{"compound": "ordered BeSe0.5S0.5", "space_group": "Pmn21", "method": "r²SCAN+rVV10", "atomic volume [Å3/atom]": 16}
{"compound": "BeV2O4", "space_group": "P21/c", "method": "r²SCAN+U", "net magnetization [μB per atom]": 0.6}